First-principles data

[r2SCAN meta-GGA] SrNb₂As₂ (I4/mmm): 4d orbital population per Nb atom (occupied states) = 4.3, E_F-referenced center of mass of the occupied Nb 4d partial DOS = -2.21 eV, 4s orbital population per As atom (occupied states) = 1.6, E_F-referenced center of mass of the occupied As 4s partial DOS = -11.31 eV, 4p orbital population per As atom (occupied states) = 4.0, E_F-referenced center of mass of the occupied As 4p partial DOS = -3.37 eV
[r2SCAN meta-GGA] Fe₂Rh₅Pt₅ (C2/m): 3d orbital population per Fe atom (occupied states) = 6.4, E_F-referenced center of mass of the occupied Fe 3d partial DOS = -3.80 eV, 4d orbital population per Rh atom (occupied states) = 8.2, E_F-referenced center of mass of the occupied Rh 4d partial DOS = -2.78 eV, 5d orbital population per Pt atom (occupied states) = 8.9, E_F-referenced center of mass of the occupied Pt 5d partial DOS = -3.78 eV